[scalar-relativistic CCSD(T)] In + W system (two neutral atoms in free space), state: lowest found, energy reference: free atoms (remark: not checked against measurements; lacks spin-orbit coupling, which matters here; less sure, as one determinant describes the pair poorly): V(r = 1.8 Å) = 9.632 eV
[scalar-relativistic Hartree-Fock] an isolated pair of neutral Cu and Re atoms, lowest electronic state found, relative to the separate atoms (remark: not checked against measurements): V(r = 0.8 Å) = 421.8 eV, V(r = 0.9 Å) = 249.2 eV
[scalar-relativistic ωB97M-V] Ru + Te system (two neutral atoms in free space), state: lowest found, energy reference: free atoms (remark: not checked against measurements): V(r = 1.4 Å) = 46.23 eV, V(r = 1.5 Å) = 28.73 eV, V(r = 1.6 Å) = 17.31 eV, V(r = 1.8 Å) = 5.120 eV, V(r = 2 Å) = -0.202 eV, V(r = 2.2 Å) = -2.282 eV
[scalar-relativistic CCSD(T)] an isolated pair of neutral C and Zn atoms, lowest electronic state found, relative to the separate atoms (remark: not checked against measurements): V(r = 1.5 Å) = 1.441 eV, V(r = 1.6 Å) = 0.298 eV, V(r = 1.8 Å) = -0.718 eV
[scalar-relativistic ωB97M-V] an isolated pair of neutral P and Te atoms, lowest electronic state found, relative to the separate atoms (remark: not checked against measurements): V(r = 0.6 Å) = 858.2 eV, V(r = 0.7 Å) = 518.8 eV, V(r = 0.8 Å) = 318.1 eV, V(r = 0.9 Å) = 202.7 eV, V(r = 1 Å) = 134.0 eV, V(r = 1.1 Å) = 90.62 eV
[scalar-relativistic LDA] Na + Hg system (two neutral atoms in free space), state: lowest found, energy reference: free atoms (remark: not checked against measurements): V(r = 0.25 Å) = 8381.1 eV, V(r = 0.3 Å) = 5375.0 eV, V(r = 0.35 Å) = 3622.6 eV, V(r = 0.4 Å) = 2537.1 eV, V(r = 0.45 Å) = 1820.5 eV, V(r = 0.5 Å) = 1327.2 eV
[scalar-relativistic PBE0] Kr + Rb system (two neutral atoms in free space), state: lowest found, energy reference: free atoms (remark: not checked against measurements): V(r = 1.3 Å) = 68.55 eV, V(r = 1.4 Å) = 50.09 eV, V(r = 1.5 Å) = 36.99 eV, V(r = 1.6 Å) = 27.16 eV, V(r = 1.8 Å) = 14.68 eV, V(r = 2 Å) = 7.861 eV
[scalar-relativistic CCSD(T)] Fe + Zr system (two neutral atoms in free space), state: lowest found, energy reference: free atoms (remark: not checked against measurements): V(r = 0.35 Å) = 4627.0 eV, V(r = 0.4 Å) = 3217.0 eV, V(r = 0.45 Å) = 2308.4 eV, V(r = 0.5 Å) = 1684.8 eV, V(r = 0.6 Å) = 947.7 eV, V(r = 0.7 Å) = 527.6 eV